Relaxed structures from a DFT study of the gas-phase protolysis SiHI2NH2 + NH3 → SiI2(NH2)2 + H2

They can include metastable forms and fragments. Learned potentials proposed many of the starting structures.

A free molecule (3 H, 2 I, 1 N and 1 Si atoms, singlet), relaxed in ωB97X-D3(BJ):
7
pbc="F F F"
N -0.708 0.852 0.348
H -1.221 1.268 -0.415
H -0.438 1.538 1.038
Si 0.283 -0.499 0.067
H 0.611 -1.153 1.347
I -0.932 -1.999 -1.375
I 2.405 -0.007 -1.01

A free molecule (4 H, 2 I, 2 N and 1 Si atoms, singlet), relaxed in ωB97X-D3(BJ):
9
pbc="F F F"
N -0.335 1.455 0.042
H -1.327 1.607 0.154
H 0.213 2.268 0.274
Si 0.307 -0.099 0.255
N -0.522 -1.178 -0.756
H -0.584 -0.988 -1.746
H -0.539 -2.163 -0.545
I 2.687 0.165 -0.153
I 0.101 -1.067 2.475
